r2SCAN meta-GGA gives Sn<sub>5</sub>Co<sub>2</sub> (C2/c) a CIELAB lightness of 81, a color coordinate a* of 0.00, a yellowness (b*) of -1 and a metric chroma C*<sub>ab</sub> of 2.